Simulation summary

orthorhombic ZrTiSi<sub>2</sub> [Pmn2<sub>1</sub>] ((001) biaxial strain, ε<sub>∥</sub> = +2.4%, ε<sub>⊥</sub> = 0) was studied in PBE, where its density of states within about 0.2 eV of the Fermi level equals 0.313 states/eV per atom, its energy relative to the unstrained cell equals 17.72 meV/atom and its mean in-plane stress, positive in tension equals 7.383 GPa.